W3Mo (P2/m), +1.5% uniaxial strain along [100], other dimensions held | WC | N(E) within ~0.2 eV of E$_F$ 0.498 states/eV per atom